Simulation summary

YV2SbO6 (R3) | PBE+U | max. atomic spin moment ms 2.630 μ_B
CrMo5N6 (P-3m1) | PBE | E_form -0.42 eV/atom